{"compound": "CuZn2P2O8", "space_group": "P-1", "method": "r2SCAN+D3(BJ)", "total magnetic moment per atom [μB per atom]": 0.08}
{"compound": "MnFeS3 (010) surface", "space_group": "P2_1/m", "system": "11.3 Å thin film", "method": "DFT-PBEsol", "remark": "doubtful", "total magnetic moment per atom [μB per atom]": 0.46}
{"compound": "Cs2OsCl5Br", "space_group": "I4mm", "method": "DFT-r2SCAN", "total magnetic moment per atom [μB per atom]": 0.22}
{"compound": "VCu5", "space_group": "P2/m", "method": "vdW-DF-C09", "total magnetic moment per atom [μB per atom]": 0.38}
{"compound": "Sc5IrIn4 (110) surface", "space_group": "P4/mmm", "system": "4.5 Å thin film", "method": "DFT-PBEsol", "total magnetic moment per atom [μB per atom]": 0.00}
{"compound": "Fe3CoPd4Mn4Ni4", "space_group": "P2/m", "method": "DFT-PBEsol", "remark": "doubtful", "total magnetic moment per atom [μB per atom]": 0.61}
{"compound": "Fe2AgAl3", "space_group": "P4/mmm", "method": "DFT-PBEsol", "total magnetic moment per atom [μB per atom]": 0.13}
{"compound": "Ca4Mg2CoRh3", "space_group": "C2", "method": "HISS", "total magnetic moment per atom [μB per atom]": 0.19}
{"compound": "FePt2Ni", "space_group": "I-4m2", "system": "(100) surface, 5.6 Å film", "method": "DFT (LDA)", "total magnetic moment per atom [μB per atom]": 1.09}
{"compound": "MnAuAg", "space_group": "I4mm", "method": "HSEsol", "total magnetic moment per atom [μB per atom]": 1.45}
{"compound": "UWB4", "space_group": "Cmmm", "method": "DFT-PBEsol", "remark": "doubtful", "total magnetic moment per atom [μB per atom]": 0.11}
{"compound": "ordered MnAl0.5Ga0.5Ge", "space_group": "Imma", "method": "DFT (LDA)", "total magnetic moment per atom [μB per atom]": 0.47}
{"compound": "CrRu2 (10-10) surface", "space_group": "P6_3/mmc", "system": "10.7 Å thin film", "method": "DFT (LDA)", "total magnetic moment per atom [μB per atom]": 0.16}
{"compound": "MoCo5", "space_group": "P-62m", "system": "(10-10) surface, 15.1 Å film", "method": "r2SCAN+rVV10", "remark": "doubtful", "total magnetic moment per atom [μB per atom]": 1.18}
{"compound": "Pt4Ni4Ga (110) surface", "space_group": "I4/mmm", "system": "11.1 Å thin film", "method": "DFT-HSE06", "remark": "doubtful: the cells may be in different spin or electronic states, so their differences needn't come from the stated change", "total magnetic moment per atom [μB per atom]": 0.50}
{"compound": "LiTbSe2", "space_group": "R-3m", "method": "DFT-HSE06", "total magnetic moment per atom [μB per atom]": 1.50}
{"compound": "MnCu2Ga (110) surface", "space_group": "Fm-3m", "system": "8.3 Å thin film", "method": "BEEF-vdW", "total magnetic moment per atom [μB per atom]": 0.96}
{"compound": "Co2Ag3Cu", "space_group": "P3m1", "method": "BEEF-vdW", "total magnetic moment per atom [μB per atom]": 0.56}
{"compound": "MnBiS2Cl (010) surface", "space_group": "Pnma", "system": "3.8 Å thin film", "method": "DFT-r2SCAN", "remark": "not the ground state", "total magnetic moment per atom [μB per atom]": 1.00}
{"compound": "Rb2NaMnF6", "system": "(100) film, ca. 12 Å thick, outermost fluorine exchanged for bromine", "method": "DFT-r2SCAN", "total magnetic moment per atom [μB per atom]": 0.44}
{"compound": "WFe5Al4 (101) surface", "space_group": "P4/mmm", "system": "11.3 Å thin film", "method": "DFT-PBEsol", "total magnetic moment per atom [μB per atom]": 0.36}
{"compound": "CoPtCu2", "space_group": "P4mm", "method": "HISS", "total magnetic moment per atom [μB per atom]": 0.60}
{"compound": "WTi2VO8", "space_group": "Cmmm", "method": "DFT-PBEsol", "remark": "not the ground state", "total magnetic moment per atom [μB per atom]": 0.22}
{"compound": "TiCo6Si6 (10-11) surface", "space_group": "P6/mmm", "system": "7.3 Å thin film", "method": "DFT-PBEsol", "total magnetic moment per atom [μB per atom]": 0.00}
{"compound": "Hf3Mn2Pd (110) surface", "space_group": "P4/mmm", "system": "4.5 Å thin film", "method": "DFT-HSE06", "total magnetic moment per atom [μB per atom]": 0.78}
{"compound": "TiTaO4", "space_group": "P2/c", "method": "PBEsol+SOC", "total magnetic moment per atom [μB per atom]": 0.17}
{"compound": "Co3NiAl3", "space_group": "R3m", "method": "DFT-r2SCAN", "total magnetic moment per atom [μB per atom]": 0.67}
{"compound": "MnRu2As", "space_group": "Fm-3m", "method": "DFT (LDA)", "total magnetic moment per atom [μB per atom]": 0.98}
{"compound": "ScHfCuGa (110) surface", "space_group": "F-43m", "system": "4.6 Å thin film", "method": "vdW-DF", "total magnetic moment per atom [μB per atom]": 0.00}
{"compound": "CoPt8", "space_group": "I4/mmm", "method": "DFT-HSE06", "total magnetic moment per atom [μB per atom]": 0.54}
{"compound": "Hf3Si", "system": "(100) film, ca. 11 Å thick, outermost hafnium exchanged for manganese", "method": "DFT-HSE06", "total magnetic moment per atom [μB per atom]": 0.21}
{"compound": "NdAl2Ge2 (11-20) surface", "space_group": "P-3m1", "system": "4.2 Å thin film", "method": "PBEsol+SOC", "total magnetic moment per atom [μB per atom]": 0.71}